First-principles data

With HSE06, we obtain for a BaZnCl4(001) slab (Pbcn) (10.2-Å-thick slab) a surface energy per unit area of 0.15 J m-2.
With r2SCAN, we obtain for the (110) surface of Ti3NbFe2 (P4/mmm) (4.1 Å film) a surface energy per unit area of 2.32 J m-2.